{"formula": "rhombohedral GaGe2As3", "sg": "R3m", "xc": "r²SCAN+D4", "energy of formation [eV per atom]": -0.10}
{"formula": "monoclinic LiMo2O4", "sg": "P21/c", "xc": "r2SCAN", "energy of formation [eV per atom]": -2.02}
{"formula": "rhombohedral NaZn4AsP2", "sg": "R-3m", "xc": "r²SCANh", "energy of formation [eV per atom]": -0.41}
{"formula": "triclinic Tl3Bi2Mn2Br13", "sg": "P1", "xc": "r2SCAN", "energy of formation [eV per atom]": -0.97}
{"formula": "rhombohedral NiCrF6", "sg": "R-3", "xc": "r²SCAN+U", "energy of formation [eV per atom]": -2.53}
{"formula": "monoclinic PrCuS2", "sg": "P21/c", "xc": "r2SCAN", "energy of formation [eV per atom]": -1.61}
{"formula": "hexagonal TaWC2", "sg": "P63/mmc", "xc": "r2SCAN", "energy of formation [eV per atom]": -0.20}
{"formula": "triclinic RbBa2Nb3O10", "sg": "P1", "xc": "r2SCAN", "energy of formation [eV per atom]": -3.01}